Simulation summary

| formula | symmetry | system | method | E_form at the VBM (q = +1) [eV] | E_form at the VBM (q = 0) [eV] |
|---|---|---|---|---|---|
| MgB2C2 | No. 64 | substitutional nitrogen on the carbon site, Wyckoff site 8e at 0.25, 0.43, 0.25, growth conditions giving the lowest defect formation energy | r2SCAN with HSE06 band edges | -0.88 | 0.95 |